First-principles data

DFT-PBEsol run on lone Ga ad-atom directly on MgO(100), with no layer in between (remark: the same calculation in r2SCAN+rVV10 missed its lab check on metal adatoms) finished: adsorption energy relative to the free atom (negative = bound) = -0.980 eV
DFT-PBEsol run on Ir_1 on Nb(110) (remark: the same calculation in r2SCAN+rVV10 missed its lab check on metal adatoms) finished: adsorption energy relative to the free atom (negative = bound) = -8.333 eV
DFT-PBEsol run on a single Cu adatom on Au(111) under 3% of biaxial tension (remark: the same calculation in r2SCAN+rVV10 missed its lab check on metal adatoms) finished: adsorption energy relative to the free atom (negative = bound) = -3.129 eV
rev-vdW-DF2 run on a single Ir adatom on bare ZrN(100) (remark: the same calculation in r2SCAN+rVV10 missed its lab check on metal adatoms; the program warned about an electronic state) finished: adsorption energy relative to the free atom (negative = bound) = -5.809 eV
HSE06+D3(BJ)//r2SCAN+rVV10 run on one Cl atom adsorbed on clean p(2×2)-reconstructed Si(100) with asymmetric dimers (remark: not checked against measurements; D3's coefficients switch near this geometry) finished: adsorption energy relative to the free atom (negative = bound) = -3.988 eV
r2SCAN+rVV10 run on single In adatom on TiN(111) with 1 ML of F occupying the sites of the next N layer (remark: this method missed its lab check on metal adatoms; an idealized termination) finished: adsorption energy relative to the free atom (negative = bound) = -0.910 eV
r2SCAN+rVV10 run on Pb_1 on Fe(100) (remark: this method missed its lab check on metal adatoms) finished: adsorption energy relative to the free atom (negative = bound) = -3.951 eV
RPBE run on Fe_1 on Os(0001) (remark: the same calculation in r2SCAN+rVV10 missed its lab check on metal adatoms) finished: adsorption energy relative to the free atom (negative = bound) = -4.030 eV
DFT-PBEsol run on one W adatom on strained Ti(0001) (ε_xx = ε_yy = +3%) (remark: the same calculation in r2SCAN+rVV10 missed its lab check on metal adatoms; functionals disagree on its spin) finished: adsorption energy relative to the free atom (negative = bound) = -6.767 eV
RPBE run on single Mo adatom on a coherently strained Pd bilayer on a substrate of W(110) (remark: the same calculation in r2SCAN+rVV10 missed its lab check on metal adatoms; the adatom is metastable, as it's lower once it enters or rearranges the surface; the added element's arrangement is assumed) finished: adsorption energy relative to the free atom (negative = bound) = -3.696 eV
r2SCAN+rVV10 run on one Pt adatom on strained Ta(110) (ε_xx = ε_yy = +3%) (remark: this method missed its lab check on metal adatoms; the program warned about an electronic state) finished: adsorption energy relative to the free atom (negative = bound) = -7.588 eV
RPBE run on O_1 on Al(100) (remark: not checked against measurements; the adatom is metastable, as it's lower once it enters or rearranges the surface; the adatom is partly embedded, or the surface buckles under it) finished: adsorption energy relative to the free atom (negative = bound) = -6.455 eV